Simulation summary

At the DFT (r2SCAN) level, the C54 TiSi$_2$ (101) twin boundary with B substituting for Si (solute density 1.24 per nm², axis labels chosen so that a < b < c) (remark: not checked against measurements) shows a segregation energy from the same sort of site in bulk TiSi2 (negative if bound) (most stable site) of -0.76 eV.